DFT results

amorphous InGaZnO4, O atom (bonded to 1 In and 3 Zn; 3.35 Å from the defect) at interstitial H (charge +1; as a hydroxyl; nearest metals Zn at 2.3 Å, Zn at 2.6 Å, Zn at 2.6 Å, Zn at 2.7 Å and Ga at 2.8 Å) by HSE06 on r2SCAN geometries (remark: such values missed their lab check; a learned potential made the glass) => ¹⁷O QCC (C_Q) 3.64 MHz
amorphous In-Ga-Zn oxide (In:Ga:Zn = 1:3:2), O atom (bonded to 2 Ga and 1 Zn; 3.53 Å from the defect) at interstitial H (charge +1; as a hydroxyl; nearest metals Ga at 2.4 Å, In at 2.7 Å, In at 2.7 Å, Ga at 3.0 Å and Zn at 3.3 Å) by LAK on r2SCAN geometries (remark: such values missed their lab check; a learned potential made the glass) => ¹⁷O QCC (C_Q) 5.47 MHz
amorphous In-Ga-Zn-O (In:Ga:Zn = 10:1:1), O atom (bonded to 3 In and 1 Ga at 2.04 to 2.30 Å), pristine, quenched model 3 by r2SCAN with semicore states (remark: such values missed their lab check; a learned potential made the glass) => ¹⁷O QCC (C_Q) 0.57 MHz
a-InGaO (In:Ga = 1:1), O atom (bonded to 1 In and 2 Ga; 2.87 Å from the defect) at an O vacancy holding two H (charge 0; as two H on metals; the missing O was bonded to 2 In and 1 Ga; nearest metals Ga at 1.9 Å, In at 2.1 Å, In at 2.2 Å, Ga at 3.6 Å and In at 3.7 Å) by LAK on r2SCAN geometries (remark: such values missed their lab check; a learned potential made the glass) => ¹⁷O QCC (C_Q) 5.17 MHz
amorphous In2O3, O atom (bonded to 4 In; 3.63 Å from the defect) at interstitial H (charge -1; as a hydroxyl; nearest metals In at 2.6 Å, In at 2.7 Å, In at 3.0 Å, In at 3.1 Å and In at 3.2 Å) by HSE06 on r2SCAN geometries (remark: such values missed their lab check; a learned potential made the glass; it may ionize in a larger cell; metals trap two of the electrons, and in HSE06 such forms are almost never as stable as charge +1; includes a lasting rearrangement of the glass) => ¹⁷O QCC (C_Q) -1.64 MHz
a-GaZnO (Ga:Zn = 2:1), O atom (bonded to 3 Ga; 3.77 Å from the defect) at interstitial H (charge +1; as a hydroxyl; nearest metals Ga at 2.4 Å, Ga at 2.5 Å, Zn at 2.8 Å, Zn at 2.9 Å and Zn at 3.3 Å) by r²SCAN (remark: such values missed their lab check; a learned potential made the glass; includes a lasting rearrangement of the glass) => ¹⁷O QCC (C_Q) 6.15 MHz, quadrupolar asymmetry 0.28
amorphous In-Ga-Zn-O (In:Ga:Zn = 1:1:2), O atom (bonded to 1 In, 1 Ga and 1 Zn; to 1 In, 1 Ga and 2 Zn without the defect; 1.77 Å from the defect) at interstitial H (charge +1; as a hydroxyl; nearest metals Ga at 2.4 Å, Zn at 2.5 Å, Zn at 2.6 Å, Zn at 2.8 Å and Ga at 2.9 Å) by HSE06 on r2SCAN geometries (remark: such values missed their lab check; a learned potential made the glass) => ¹⁷O QCC (C_Q) 3.27 MHz
amorphous In-Ga-Zn-O (In:Ga:Zn = 2:1:1), O atom (bonded to 1 In, 1 Ga and 2 Zn; 3.88 Å from the defect) at an O vacancy holding one H (charge +1; as H on metal; the missing O was bonded to 2 Ga and 1 Zn; nearest metals Ga at 1.9 Å, Zn at 1.9 Å, Ga at 2.4 Å, Ga at 2.4 Å and Ga at 3.4 Å) by LAK on r2SCAN geometries (remark: such values missed their lab check; a learned potential made the glass) => ¹⁷O QCC (C_Q) 2.18 MHz
amorphous In-Ga-Zn-O (In:Ga:Zn = 2:2:1), O atom (bonded to 1 In, 2 Ga and 1 Zn; 3.31 Å from the defect) at interstitial H (charge -1; as a hydroxyl; nearest metals Ga at 2.3 Å, In at 2.4 Å, In at 2.4 Å, Zn at 2.5 Å and Ga at 2.5 Å) by r²SCAN (remark: such values missed their lab check; a learned potential made the glass; it may ionize in a larger cell; metals trap two of the electrons, and in HSE06 such forms are almost never as stable as charge +1) => ¹⁷O QCC (C_Q) -2.36 MHz, quadrupolar asymmetry 0.59
amorphous In-Ga-Zn-O (In:Ga:Zn = 3:1:2), O atom (bonded to 3 In and 1 Zn; 2.70 Å from the defect) at interstitial H (charge -1; as H on metal; nearest metals Zn at 1.8 Å, In at 1.8 Å, Ga at 2.3 Å, Zn at 2.6 Å and In at 3.5 Å) by LAK on r2SCAN geometries (remark: such values missed their lab check; a learned potential made the glass; usually not the lowest form at this charge) => ¹⁷O QCC (C_Q) -1.85 MHz
a-InZnO (In:Zn = 1:3), O atom (bonded to 1 In and 3 Zn; to 1 In and 4 Zn without the defect; 3.83 Å from the defect) at interstitial H (charge -1; as H on metal; nearest metals In at 2.0 Å, In at 2.1 Å, Zn at 2.4 Å, Zn at 2.6 Å and Zn at 2.7 Å) by HSE06 on r2SCAN geometries (remark: such values missed their lab check; a learned potential made the glass; usually not the lowest form at this charge) => ¹⁷O QCC (C_Q) 2.12 MHz
a-GaZnO (Ga:Zn = 1:1), O atom (bonded to 1 Ga and 2 Zn at 1.81 to 1.95 Å), pristine, quenched model 1 by LAK on r2SCAN geometries (remark: such values missed their lab check; a learned potential made the glass; the sign means little, as η is near 1) => ¹⁷O QCC (C_Q) -4.39 MHz
a-GaZnO (Ga:Zn = 1:2), O atom (bonded to 3 Zn; to 4 Zn without the defect; 3.17 Å from the defect) at an O vacancy (charge 0; the missing O was bonded to 1 Ga and 3 Zn; nearest metals Zn at 1.5 Å, Ga at 1.7 Å, Zn at 2.0 Å, Zn at 3.1 Å and Zn at 3.2 Å) by LAK on r2SCAN geometries (remark: such values missed their lab check; a learned potential made the glass; the sign means little, as η is near 1) => ¹⁷O QCC (C_Q) -3.84 MHz
a-InGaO (In:Ga = 1:5), O atom (bonded to 1 In and 2 Ga; 2.53 Å from the defect) at an O vacancy holding two H (charge 0; as two H on metals; the missing O was bonded to 3 Ga; nearest metals Ga at 2.0 Å, Ga at 2.0 Å, Ga at 2.5 Å, Ga at 3.2 Å and Ga at 3.6 Å) by r²SCAN (remark: such values missed their lab check; a learned potential made the glass) => ¹⁷O QCC (C_Q) 6.03 MHz, quadrupolar asymmetry 0.58
amorphous In-Ga-Zn oxide (In:Ga:Zn = 1:1:4), O atom (bonded to 1 In and 3 Zn at 1.97 to 2.17 Å), defect-free, quenched sample 2 by LAK on r2SCAN geometries (remark: such values missed their lab check; a learned potential made the glass) => ¹⁷O QCC (C_Q) -1.32 MHz
amorphous In-Ga-Zn-O (In:Ga:Zn = 4:1:1), O atom (bonded to 1 In and 2 Zn; 3.17 Å from the defect) at interstitial H (charge -1; as H on metal; nearest metals Zn at 1.7 Å, In at 2.1 Å, Ga at 2.2 Å, In at 3.2 Å and In at 3.7 Å) by r²SCAN (remark: such values missed their lab check; a learned potential made the glass; usually not the lowest form at this charge; includes a lasting rearrangement of the glass) => ¹⁷O QCC (C_Q) 3.58 MHz, quadrupolar asymmetry 0.77